We ran r2SCAN+rVV10 on a surface Hf atom (bonded to 6 O, and to O of the adsorbate; 0.9 Å below the adsorbate-free surface's top heavy atom; one of 3 alike) beside reacted dicobalt hexacarbonyl tert-butylacetylene (rearranged) on bare monoclinic HfO2(-111) (coverage 0.76 per nm²) (remark: other products may be lower) and found that its shortest Hf–O bond length is 2.00 Å, its longest Hf-O bond distance is 2.28 Å and its d(Hf–O_ads) is 2.55 Å.